Within r2SCAN, Rb3Au3Sb2 in R-3m is found to have a ρ of 6.73 g/cm^3, a formation energy ΔE_cp relative to the most competing phases of -34 meV per atom and a cohesion energy of 2.75 eV atom⁻¹.
Within the Bethe-Salpeter equation (on r²SCAN's bands), gamma-BaAlF5 in P21 is found to have a lowest singlet exciton binding energy from the Bethe–Salpeter equation of 1.448 eV, an offset above S_1 of the lowest singlet exciton that is not optically dark of 0.000 meV and a splitting between the lowest singlet and the lowest bright exciton of 19 meV.
Tl2Mn3Te6 in C2/m, No. 12 was studied in r2SCAN, where its magnetic moment equals 1.0 μB per atom.
the BiPtSe(100) surface in P213, No. 198 was studied in r²SCAN+rVV10, where its surface energy equals 0.7 J/m².
Within r2SCAN, Ag3FeV2O8 in C2/c, No. 15 is found to have an enthalpy of formation of -1.7 eV atom⁻¹.
MgHg2S3 in Imm2, No. 44 was studied in r²SCAN+rVV10, where its shear modulus μ equals 15 GPa and its E equals 42 GPa.
LiZn2GaS4 in I-42m, No. 121 was studied in r2SCAN, where its enthalpy of formation equals -1.1 eV atom⁻¹.
SrGeSe2 in Pmc21 was studied in perturbation theory (r²SCAN), where its ε_∞ used in AMSET equals 9.7.
Within r2SCAN, Ca2MnO4 (dicalcium manganate) in I4/mmm, No. 139 is found to have a magnetic moment of 0.0 μB per atom.
Sc3AsS2 in Immm, No. 71 was studied in r2SCAN, where its ρ_ph(300 K) along the best-conducting direction (r2SCAN, SOC-corrected where applicable) equals 21.55 μΩ-cm.
Sr3Ag4Ga4 in Immm was studied in LDA, where its magnetic moment equals 0.0 μB per atom.
ZrMo7 in P4/mmm was studied in r2SCAN, where its compression modulus equals 241 GPa.
the Li3CuF6(21-34) surface in R-3, No. 148 was studied in r2SCAN, where its surface energy equals 0.6 J/m².
Y5N4 in P-3m1, No. 164 was studied in r²SCAN, with independent particles, where its film extinction coefficient at 365 nm equals 0.96 and its index of refraction of the film at 365 nm equals 2.54.
the CsK(ClO4)2(10-14) surface in R-3m, No. 166 was studied in r2SCAN, where its E_vac − E_VBM equals 7.6 eV.
Within r2SCAN, the (111) surface of Mg3Zn2Ga3 in Pmmm is found to have a surface energy of 0.7 J/m².